Simulation summary

formula  space group  case  functional  remark  work function [eV]  expt.
NbP(110)  I41md, tetragonal  d_slab = 4.7 Å  rSCAN  -  4.73  -
ordered Ta0.5Nb0.5C(11-20)  P-6m2, hexagonal  d_slab = 3.7 Å  GGA-PBEsol  -  4.05  -
TaW  P2/m  (010) surface, 15.9 Å film  GGA-PBEsol  -  4.81  -
NbTaHfC3(100)  Imm2, orthorhombic  d_slab = 9.5 Å  GGA-PBEsol  -  3.87  -
TiSi2  -  (001) thin film, ≈7 Å thick, Si → Ta substitution at the outermost Si sites  PBE+rVV10L  -  4.74  -
ordered GeS0.5Se1.5  -  neutral vacancy on the selenium sublattice (site 3 of 3) in a sheet, supercell of 36 atoms  GGA-PBEsol  doubtful  5.25  -
HfSeTe  P2/m, monoclinic  2D sheet, 1 ML  LDA  -  5.12  -
rock salt ZrN(001)  Fm-3m, cubic  d_slab = 6.9 Å  RPBE  -  1.91  ZrN (Fm-3m): work function 3.9 eV